1. N replacing O near the interface of an amorphous HfO2 layer on amorphous InGaZn4O7, in the amorphous InGaZn4O7, 6.7 Å away from interface 1: TASK (remark: one site in one model; the glass itself may hold the carrier; includes a wider rearrangement of the stack; the same calculation in HSE06 missed its lab check) trap energy ET − EV for the +3/+2 transition, with respect to the a-InGaZn4O7 valence band 0.50 eV, trap energy ET − EV for the +2/+1 transition, with respect to the a-InGaZn4O7 valence band 0.72 eV, trap energy ET − EV for the +2/0 transition, with respect to the a-InGaZn4O7 valence band 0.74 eV, trap energy ET − EV for the +1/-1 transition, with respect to the a-InGaZn4O7 valence band 0.76 eV